Simulation summary

When InGaZnO4 (R3m) containing 3.1×10²¹ cm⁻³ of Ta_Ga defects (25% of Ga sites) (crystal with Ga and Zn in separate layers, periodic array of neutral dopants, at the undoped r2SCAN lattice, site symmetry 3m) is calculated with r2SCAN (remark: not checked against measurements), the average distance from Ta to its nearest neighbors is 1.949 angstrom, the smallest interatomic separation between Ta and its nearest neighbors (NN) is 1.911 angstrom, the longest Ta nearest-neighbor bond length is 2.027 angstrom, the Ta off-center displacement is 0.01 angstrom, the magnetic moment per dopant atom is 0.60 μB and the average nearest-neighbor distance of the replaced atom in the undoped crystal is 1.932 angstrom.
When Ta-substituted 2H-WSe2 (P63/mmc, 12.5% of the W sublattice, 2.0×10²¹ dopants/cm³) (bulk layered crystal, periodic array of neutral dopants, at the undoped r2SCAN+rVV10 lattice, site symmetry -6m2) is calculated with r2SCAN+rVV10 (remark: not checked against measurements), the average distance from Ta to its nearest neighbors is 2.557 angstrom, the Ta off-center displacement is 0.00 angstrom and the average nearest-neighbor distance of the replaced atom in the undoped crystal is 2.533 angstrom.
We ran r2SCAN+rVV10 on 2H-WSe2 (P63/mmc) with Ta on 4.17% of the W sites (6.7×10²⁰ cm⁻³) (bulk layered crystal, periodic array of neutral dopants, at the undoped r2SCAN+rVV10 lattice, site symmetry -6m2) (remark: not checked against measurements) and found that its average distance from Ta to its nearest neighbors is 2.565 angstrom, its Ta off-center displacement is 0.00 angstrom and its average nearest-neighbor distance of the replaced atom in the undoped crystal is 2.533 angstrom.
We ran r2SCAN on InGaZnO4 (R3m) containing 3.1×10²¹ cm⁻³ of Ta_Zn defects (25% of Zn sites) (crystal with Ga and Zn in separate layers, periodic array of neutral dopants, at the undoped r2SCAN lattice, site symmetry m) (remark: not checked against measurements; another form is close in energy, and other methods may prefer it) and found that its average distance from Ta to its nearest neighbors is 2.017 angstrom, its smallest interatomic separation between Ta and its nearest neighbors (NN) is 1.889 angstrom, its longest Ta nearest-neighbor bond length is 2.218 angstrom, its Ta off-center displacement is 0.20 angstrom, its magnetic moment per dopant atom is 1.18 μB and its average nearest-neighbor distance of the replaced atom in the undoped crystal is 1.987 angstrom.
We ran r2SCAN on ZnO (P63mc) with Ta on 2.78% of the Zn sites (1.2×10²¹ cm⁻³) (periodic array of neutral dopants, at the undoped r2SCAN lattice, site symmetry 3m) (remark: not checked against measurements) and found that its average distance from Ta to its nearest neighbors is 1.926 angstrom, its smallest interatomic separation between Ta and its nearest neighbors (NN) is 1.886 angstrom, its longest Ta nearest-neighbor bond length is 2.014 angstrom, its Ta off-center displacement is 0.08 angstrom, its average nearest-neighbor distance of the replaced atom in the undoped crystal is 1.973 angstrom and its mean Δa/a_0 (free cell) is 0.629 %.
We ran r2SCAN on C2/m β-Ga2O3 with 8.33% Ta-for-Ga substitution (3.2×10²¹ dopants per cm³) (periodic array of neutral dopants, site beside 6 O, at the undoped r2SCAN lattice, site symmetry m) (remark: not checked against measurements) and found that its average distance from Ta to its nearest neighbors is 2.062 angstrom, its smallest interatomic separation between Ta and its nearest neighbors (NN) is 1.973 angstrom, its longest Ta nearest-neighbor bond length is 2.143 angstrom, its Ta off-center displacement is 0.05 angstrom, its magnetic moment per dopant atom is 1.22 μB and its average nearest-neighbor distance of the replaced atom in the undoped crystal is 1.998 angstrom.
When Ta-doped β-Ga2O3 (C2/m, 2.5% of Ga sites substituted, 9.5×10²⁰ cm⁻³) (periodic array of neutral dopants, site beside 6 O, at the undoped r2SCAN lattice, site symmetry m) is calculated with r2SCAN (remark: not checked against measurements), the average distance from Ta to its nearest neighbors is 2.052 angstrom, the smallest interatomic separation between Ta and its nearest neighbors (NN) is 1.967 angstrom, the longest Ta nearest-neighbor bond length is 2.144 angstrom, the Ta off-center displacement is 0.04 angstrom, the magnetic moment per dopant atom is 0.99 μB and the average nearest-neighbor distance of the replaced atom in the undoped crystal is 1.998 angstrom.